Q: What does DFT (r2SCAN) give for a (100) slab of Co₂AgCu (space group I4/mmm) (d_slab = 5.3 Å)?
A: The work function is 4.35 eV.

Q: What does HSE03+SOC give for a (010) slab of Cs₂NaVO₄ (space group P2₁/m) (d_slab = 12.3 Å)?
A: The electron affinity is 1.09 eV.

Q: What does DFT (r2SCAN) give for a (001) slab of Co₈In (space group I4/mmm) (d_slab = 7.1 Å)?
A: The magnetic moment is 1.60 μB/atom.

Q: What does SevenNet-0 (machine-learned potential) give for BeCd4S5 (space group I-4)?
A: The formation energy is -0.69 eV/atom.

Task: estimate the hybrid DFT (HSE06) result for neutral Cᵢ in PtPd₂Te₆ (space group P3̄m1) (periodic cell with 36 atoms).
Answer: density of states within about 0.4 eV of the Fermi level 0.342 states/eV per atom

Task: estimate the DFT (PBEsol) result for neutral Va(Br) (site 4 of 6) in CsLi₂YBr₆ (space group P1) (periodic cell with 30 atoms).
Answer: net spin moment of the cell 1 μB and largest spin moment on one atom 0.220 μB

Q: What does DFT (r2SCAN) give for neutral Va(Zn) in ZnN₆ (space group P1) (supercell size: 28 atoms, chemical potential limit: Zn-rich)?
A: The formation energy is 4.99 eV.

Q: What does PBEsol0 give for NbGa₅Se₉ (space group P1) (dopants far apart)?
A: The calculated widest gap near the Fermi level is 1.950 eV, the calculated gap between filled and empty levels is 1.950 eV, the net spin moment of the cell is 4 μB and the largest spin moment on one atom is 1.277 μB.